Within r²SCAN, fcc Ir Σ3(112)[1-10] symmetrical tilt grain boundary with O solute (one solute per 0.72 nm² of boundary area) (remark: not checked against measurements) is found to have a ΔE_seg,FS from substitutional bulk Ir, minimum-energy site on either fracture surface, negative if bound of -4.44 eV.